Calculated properties

Task: estimate the harmonic transition-state theory on optB88-vdW//rev-vdW-DF2 result for the reaction HI* → H* + I* on Mo(110) precovered with 10.7 F per nm² (1.12 nm² cell) (remark: the same calculation in rev-vdW-DF2 missed its lab check on clean surfaces' barriers; the layer has a lower arrangement that the search missed; the layer rearranges into a higher form than its reference, and a lower one may exist; any barrier to entering the layer is left out; the saddle is mainly another motion than the bond's breaking).
Answer: log10 of the unblocked reaction probability per gas-surface encounter at 300 °C (no blocking by the layer) 0.0

Task: estimate the RPBE on rescaled r2SCAN geometries result for Br bound to the Ti vacancy in tetragonal AlN$_2$Ti (I4$_1$/amd) (Br coordinated by 6 N, 3 Ti and 1 Al, one Al atom moved onto a site of Ti, vacancy formation energy included, Br referenced to Br$_2$ gas, removed Ti referenced to elemental Ti) (remark: not checked against measurements).
Answer: solution energy without ZPE correction 9.65 eV and ΔE$_{sol}$ (with r2SCAN ZPE correction) 9.69 eV

Q: What does HSE give for a defect pair of F replacing O and N replacing O in hafnon (HfO$_4$Si) (lowest-energy configuration for each charge state) (remark: the supercell may bias an open shell's anisotropy; not checked against measurements)?
A: The change in formation energy per unit tensile biaxial strain in the (001) plane for charge state +1 with the Fermi level at the valence band maximum is -70 meV/%, the dE_f/dε for uniaxial stress ∥ [100] (ε > 0 in tension, q = +1, E$_F$ = E$_{VBM}$, min. over orientations) is -95 meV/% and the formation energy change per unit tensile strain under [100] uniaxial stress, highest value over orientations, q = +1, E$_F$ at the valence band maximum is 27 meV/%.

Task: estimate the r2SCAN+rVV10 result for a Ge atom (in C8H24GeO2SbSi2; bonded to 2 O and Sb, and to O of the surface) of the adsorbed product of the step O-Ge(OMe)3* + Sb(SiMe3)3 → O-Ge(OMe)2(Sb(SiMe3)2)* + SiMe3(OMe) (earlier: Ge(OMe)4 binds at O-H and loses OMe as MeOH) on silanol-terminated SiO$_2$ (α-cristobalite, (101) face) with 4.9 single ≡Si–OH sites per nm² (surface coverage 0.61 nm⁻²) (remark: the product may have lower forms).
Answer: minimum Ge–O bond length 1.79 Å, Ge-O bond length (max) 1.80 Å, bonded Ge–Sb distance 2.59 Å, Ge–O bond length to the surface 1.77 Å and perpendicular height above the outermost heavy atom of the adsorbate-free substrate 1.6 Å

Task: estimate the r²SCAN result for an O atom (bonded to 3 In and 1 Zn; 2.86 Å from the defect) at interstitial H (charge -1; as H on metal; nearest metals In at 1.8 Å, Zn at 2.0 Å, Ga at 2.7 Å, In at 2.8 Å and Zn at 2.9 Å) in In-Ga-Zn oxide (amorphous, 3:1:2 metal atomic ratio) (remark: such values missed their lab check; a learned potential made the glass; usually not the lowest form at this charge; includes a lasting rearrangement of the glass).
Answer: ¹⁷O quadrupolar coupling constant C_Q 1.56 MHz and asymmetry parameter η of the electric field gradient tensor 0.84

Q: What does LAK on r2SCAN geometries give for a Ga atom (bonded to 4 O; 3.93 Å from the defect) at an O vacancy with one H 2.6 Å away (charge -1; as H on metal; the missing O was bonded to 2 In and 2 Zn; the metals nearest to the vacant site are In at 1.6 Å, In at 2.0 Å, Zn at 2.2 Å, Zn at 2.3 Å and Ga at 3.4 Å) in amorphous InGaZnO4 of low density (5.24 g/cm³) (remark: such values missed their lab check; a learned potential made the glass; metals trap two of the electrons, and in HSE06 such forms are almost never as stable as charge +1)?
A: The ⁷¹Ga quadrupolar coupling constant C_Q is 12.5 MHz.

Q: What does r2SCAN on r2SCAN+rVV10 geometries give for a surface Pt atom (bonded to 9 Pt, and to C of the adsorbate; 1.0 Å below the adsorbate-free surface's top heavy atom; one of 2 alike) beside the adsorbed product of the step RuCp2 → Ru(C5H5)* + C5H5* on Pt(111)-(2×2)-O (θ = 1/4, fcc sites) (surface coverage 0.94 nm⁻²) (remark: the program warned about the relaxation's electronic state; the product may have lower forms)?
A: The ground-state QTAIM charge of Pt is 0.04 e, the Q$_{Bader}$ of Pt (final state, incl. core-hole charge) is 0.09 e and the range of initial-state Pt 4f7/2 core-level shifts among like atoms (max − min) is 0.19 eV.

Q: What does DD-PBE0 on HSE06 geometries give for La on Al's site next to a vacancy of O in α-Al2O3 (R-3c) (charge +1, spin 1/2, about C1 symmetry)?
A: The total spin-up minus spin-down population of the Al atoms is 0.50 electrons, the total spin-up minus spin-down population of the La atoms is 0.22 electrons and the total spin-up minus spin-down population of the O atoms is 0.28 electrons.

Task: estimate the HSE result for a defect pair of Sn replacing Hf and interstitial Cu in monoclinic HfO$_2$ (P2$_1$/c) (charge +2, spin 1/2, about C1 symmetry, nucleus: Hf with 7 O at 2.05 to 2.21 Å, 2.96 Å from the atom with the most spin).
Answer: Voronoi atomic spin population ρ -0.003 electrons and d-orbital spin population in the atom's PAW sphere -0.003 electrons

Task: estimate the rev-vdW-DF2 on r2SCAN+rVV10 geometries result for the reaction In-O + CH3OH → In-OCH3 + H-O of one molecule with one In-O bond in amorphous In2O3 (at one 2.19 Å bond picked as typical, with the attacked In bonded to 6 O, and the leaving O to 4 In at angles of 97°, 98° and 99° to the bond) (remark: the same calculation in r2SCAN+rVV10 missed its lab check on reaction energies; a learned potential made the glass; other bonds change too; the search is unsure in glasses with a metal; the molecule splits at another bond first; the attacked bond doesn't fully break).
Answer: ΔE$_r$ with respect to the isolated gas molecule and the empty glass host (exothermic if < 0) 3.55 eV

Task: estimate the HSE result for an O vacancy with added H near the interface of Si4O5N2 on Si(001) (4.7 Å into the amorphous Si4O5N2 from interface 1) (remark: one site in one model; this method missed its lab check).
Answer: E(+1/0) − E$_V$, with E$_V$ of Si 0.49 eV

Task: estimate the GGA-PBEsol result for fcc Cu with interstitial B at its Σ5 (310)[001] symmetric tilt grain boundary (B at one atom per 0.20 nm² of GB, loading along the GB normal at 0 K, no Poisson relaxation, 40-site bicrystal cell, narrowest dimension 3.6 Å, GB separation 12 Å, strain from clean bicrystal length L$_0$, σ > 0 in tension) (remark: not fully relaxed).
Answer: stress along the loading direction at 20.25% strain 13.6 GPa and stress along the loading direction at 21% strain 13.9 GPa

Task: estimate the r²SCAN result for AlP (F-43m) with Zn on 6.25% of the Al sites (1.5×10²¹ cm⁻³) (periodic array of neutral dopants, at the undoped r2SCAN lattice, no spin-orbit coupling) (remark: not checked against measurements).
Answer: ratio of doped to pristine band group velocity at the Fermi level, with supercell folding corrected for 1, spectral weight of the band crossing E$_F$ after unfolding 72 %, contribution of zinc orbitals to the band on the Fermi surface (FS) 6.8 % and projection of the pristine host band onto the atom the dopant replaces, at the Fermi surface 1.1 %

Q: What does r2SCAN on r2SCAN+rVV10 geometries give for a C atom (in C5H5; bonded to H and 2 C; C-C 1.41 Å) of reacted NiCp2 (split into C5H5Ni (on N) and C5H5 (on Ti)) on clean (100) surface of TiN (surface coverage 0.86 nm⁻²) (remark: other products may be lower)?
A: The ground-state QTAIM charge of C is -0.17 e, the Q$_{Bader}$ of C (final state, incl. core-hole charge) is -1.22 e and the number of electrons gained by the adsorbate on core-hole formation from Bader analysis, which overestimates the charge transfer is 0.52.

Task: estimate the B3LYP-D4/C-PCM result for the intermediate in the aqueous cleavage of the Sc-O bond of Sc(OH)2(H2O)-OSc(OH)2(H2O) (a cluster model of Sc2O3) by HCl (3 further explicit waters, etchant at 1 mol/L, its parts already together, a path on which the metal first binds the new group; at this point: with the bond whole and a new group other than water on the metal).
Answer: bond angle between the newly attached and departing groups 165 deg

Q: What does DD-PBE0 on HSE06 geometries give for a defect pair of Zn at a substitutional site and interstitial Co in diamond cubic Si (Fd-3m) (charge -1, spin 1, about C3v symmetry, nucleus: Si with 4 Si at 2.35 to 2.36 Å, 4.6 Å from the atom with the most spin, mean of 3 alike) (remark: the isotropic part lacks core polarization)?
A: The Si-29 contact hyperfine constant is -3.95 MHz and the axial spin-dipolar term b of the ²⁹Si A-tensor (A∥ = a$_{iso}$ + 2b) is -0.60 MHz.

Q: What does r²SCAN give for an In atom (bonded to 6 O; 2.65 Å from the defect) at interstitial H (charge +1; as a hydroxyl; nearest metals Ga at 2.4 Å, In at 2.6 Å, Zn at 2.9 Å, In at 3.1 Å and In at 3.2 Å) in In-Ga-Zn oxide (amorphous, 5:1:6 metal atomic ratio) (remark: such values missed their lab check, which had only other elements; a learned potential made the glass)?
A: The ¹¹⁵In quadrupole coupling C_Q (eQV_zz/h) is -266 MHz and the asymmetry parameter η of the electric field gradient tensor is 0.38.

Task: estimate the HISS result for a near-interface Si2O≡Si• center with added Cl in HfSiO$_4$/Si(001) (interface 2 (lower Si(001) face in contact with HfSiO$_4$), 0.6 Å into the Si) (remark: one site in one model; the site was built around H, so may be tight; a lower structure may be missing; not checked against measurements).
Answer: ΔE$_{rxn}$ for passivation (ref. molecular Cl$_2$, E$_F$ at Si midgap, neg. = exothermic) -2.48 eV and reaction energy for passivation by HCl with release of 1/2 H$_2$ (E$_F$ at Si mid-gap, negative = exothermic) -1.46 eV

Task: estimate the HSE result for a defect pair of C replacing O and Sr replacing Zr in m-O$_2$Zr (charge +1, spin 1/2, on the O site with 3 Zr at a mean 2.09 Å, about C1 symmetry, nucleus: O with 1 C at 1.35 Å, 2 Zr at 2.12 to 2.66 Å and 1 Sr at 2.34 Å, 1.35 Å from the atom with the most spin) (remark: this charge is never the stable one).
Answer: isotropic ¹⁷O HFCC -13.4 MHz, ¹⁷O dipolar hyperfine coupling T (A∥ = a$_{iso}$ + 2T) -18.2 MHz, C$_Q$(¹⁷O) -7.55 MHz, η$_Q$ 0.23, Voronoi atomic spin population ρ 0.108 electrons and PAW-sphere s spin population of the atom 0.002 electrons

Q: What does PW6B95-D3(BJ)//ωB97X-D3(BJ) give for Pt(CH$_3$)$_2$ + SiHCl$_3$ → PtH(SiCl$_3$)(CH$_3$)$_2$ (gas phase, oxidative addition) (remark: the same calculation in ωB97M-V missed its lab check on activation energies)?
A: The enthalpy of the singlet transition state for step 2 of 2 relative to the separated reactants at 298 K is -96.4 kJ mol⁻¹.

Q: What does r²SCAN give for an added Si atom (bonded to 1 O at 1.76 Å, 2 Ti at 2.57 to 2.59 Å and 1 Zr at 2.81 Å; 2.1 Å into the orthorhombic Hf0.5Zr0.5O2 from the electrode's outer plane that the polarization points towards) at Si on Zr's site (2.1 Å into the orthorhombic Hf0.5Zr0.5O2 from the electrode's outer plane that the polarization points towards) in a stack of TiN(111)/orthorhombic Hf$_{0.5}$Zr$_{0.5}$O$_2$/TiN(111) stack (remark: one small model of the interface; includes a wider rearrangement of the stack; atoms move off their sites; the stack's own moments are left out)?
A: The ground-state QTAIM charge of Si is -0.46 e and the occupancy gain of the atom carrying the core hole (states within about ±1 eV of E$_F$) is 0.08.

Task: estimate the DFT-LDA result for La- and Nb-codoped o-ZrO$_2$ (Pca2₁), La at 6.25% and Nb at 6.25% of the cation sublattice (uniform switching through the tetragonal structure, (001) film, ε$_{biax}$ = 0%, one quasirandom Zr$_{28}$La$_2$Nb$_2$O$_{64}$ cell) (remark: the same calculation in r2SCAN+rVV10 missed its lab check; real films switch at far lower fields).
Answer: intrinsic coercive field from the maximum slope of the switching path, forward 6.6 MV/cm and backward-switching intrinsic E$_c$, from the steepest gradient of the energy–polarization path 7.1 MV/cm

Q: What does PBE0-D3(BJ)//ωB97X-D3(BJ) give for the gas-phase WCl$_5$ + GeH$_3$ abstraction product complex before separation into WCl$_4$ and GeH$_3$Cl (in the S = 1 spin state) (remark: not checked against measurements; strong spin-orbit coupling is left out)?
A: The enthalpy at 298 K with respect to the infinitely separated reactants is -181.9 kJ mol⁻¹.

Q: What does harmonic transition-state theory on optB88-vdW//rev-vdW-DF2 give for the reaction O2* → 2 O* on Si/Ti-terminated C54-TiSi2(131) (axes a < b < c) (remark: the same calculation in rev-vdW-DF2 missed its lab check on barriers; it probably has a faster way to split; no saddle, as the path falls straight to the products)?
A: The lg(k$_{fwd}$/s⁻¹) at 200 °C is 13.0, the lg(k$_{fwd}$/s⁻¹) at 300 °C is 13.1, the lg(k$_{fwd}$/s⁻¹) at 400 °C is 13.1, the log10 of the reverse rate constant in s⁻¹ at 300 °C, per site at unit coverages is -34.9 and the log10 of the reactive sticking coefficient at 300 °C is 0.0.

Q: What does B3LYP-D4/C-PCM give for the first intermediate in the aqueous cleavage of the Si-Si bond of SiH2(SiH3)-SiH3 (a cluster model of silicon) by HF2⁻ (6 further explicit waters, etchant at 1 mol/L, associative path; at this point: adduct)?
A: The Si–Si distance to the leaving group is 2.475 Å, the Si–F distance to the incoming group is 1.869 Å and the bond angle between the newly attached and departing groups is 176 deg.

Task: estimate the DLPNO-CCSD(T)/CBS//B3LYP-D4 plus ωB97M-V/SMD solvation result for the breaking of the Si–N bond by two molecules of aqueous HF in a Si(OH)F$_2$-NHSiH$_3$ cluster representing silicon nitride (microsolvated by 3 additional H2O, c(preassociated etchant) = 1 mol/L, associative path) (remark: this method missed its lab check).
Answer: Gibbs free energy of association of the separated reactants into the reactant complex at 25 °C 32.2 kJ mol⁻¹, Gibbs energy of activation for TS1 measured from the separated reactants (Si-F formation and H transfer, 25 °C) 50.3 kJ mol⁻¹, Gibbs free energy of the first intermediate (adduct) relative to the separated reactants at 25 °C 19.6 kJ mol⁻¹, Gibbs free energy of the second transition state (H transfer) relative to the separated reactants at 25 °C 22.6 kJ mol⁻¹, second-intermediate free energy referenced to the free reactants (adduct, 25 °C) -12.7 kJ mol⁻¹ and Gibbs free energy of the product complex relative to the separated reactants at 25 °C -68.8 kJ mol⁻¹

Q: What does harmonic transition-state theory on rev-vdW-DF2 give for the reaction Co(CH2CHCH2)(CO)3* → Co(CH2CHCH)(CO)3* + H* on Si-terminated CoSi2(111) precovered with 8.1 Cl per nm² (1.49 nm² cell) (remark: this method missed its lab check on clean surfaces' barriers; the barrier may be too high, as the path starts above the reactants' lowest state; the layer rearranges into a higher form than its reference, and a lower one may exist; may be too fast, as any rise to the separated fragments isn't counted)?
A: The log10 of the unblocked reaction probability per gas-surface encounter at 300 °C (no blocking by the layer) is -18.1.

Task: estimate the DFT-LDA result for antipolar orthorhombic (Pbca) Hf0.5Zr0.5O2 with Sn on 6.25% of the cation sites (clamped to the polar phase's (001) plane at 0% biaxial strain, in its own lowest orientation, one quasi-random Hf15Zr15Sn2O64 cell) (remark: not checked against measurements).
Answer: minimum pseudocubic lattice parameter 4.972 Å, middle pseudocubic lattice parameter 4.996 Å and largest of the three pseudocubic cell lengths 5.201 Å

Q: What does r²SCAN give for an O atom (neighbours Zn at 1.91 Å (which has 4 O), In at 2.11 Å (5 O), In at 2.14 Å (5 O); 2.6 Å from the defect) at an O vacancy holding two H (charge 0; as two H on metals; the missing O was bonded to 4 Zn; nearest metals Zn at 1.7 Å, Zn at 2.0 Å, Zn at 2.1 Å, Zn at 2.6 Å and In at 3.1 Å) in amorphous indium zinc oxide with an atomic In:Zn ratio of 1:5 (remark: such values missed their lab check; a learned potential made the glass)?
A: The ¹⁷O quadrupolar coupling constant C_Q is 3.57 MHz and the asymmetry parameter η of the electric field gradient tensor is 0.49.

Task: estimate the r²SCAN result for an O atom (bonded to 3 Ga; 3.42 Å from the defect) at interstitial H (charge +1; as a hydroxyl; nearest metals Ga at 2.4 Å, Ga at 2.7 Å, Ga at 3.1 Å, Ga at 3.3 Å and Ga at 3.3 Å) in amorphous-phase Ga$_2$O$_3$ (remark: such values missed their lab check; a learned potential made the glass).
Answer: ¹⁷O quadrupolar coupling constant C_Q 5.21 MHz and asymmetry parameter η of the electric field gradient tensor 0.36

Q: What does rev-vdW-DF2 give for the reaction Al(N(CH$_3$)$_2$)2(Cp)* → Al(N(CH$_3$)$_2$)(Cp)* + N(CH$_3$)$_2$* on Al-terminated Ni$_2$Al$_3$(10-11)?
A: The Al-N separation at the saddle point for the dissociating bond is 2.91 Å, the absolute value of the transition-state imaginary frequency, frozen slab is 174 cm-1, the net charge on the adsorbate at the saddle point (Bader partitioning) is -2.52 e and the ZPVE correction to the forward barrier height is -0.07 eV.

Q: What does rev-vdW-DF2 give for the Cu(hfac)(cod)* → Cu(cyclo[CCH$_2$CH$_2$CHCHCH$_2$CH$_2$CH])(hfac)* + H* step on the aluminum-terminated θ-CuAl$_2$(001) surface precovered with 1.6 CH$_3$CH(CH$_2$)CH$_3$ per nm² (1.83 nm² cell, cod: 1,5-cyclooctadiene, hfac: hexafluoroacetylacetonate) (remark: this method missed its lab check on clean surfaces' barriers; the surface itself rearranges; an adsorbed state may be short-lived; it may split as it lands; the layer has a lower arrangement that the search missed; the barrier may be too high, as the path starts above the reactants' lowest state; the barrier may be too low, as DFT didn't follow the whole path)?
A: The activation energy from the adsorbed reactant is 1.05 eV.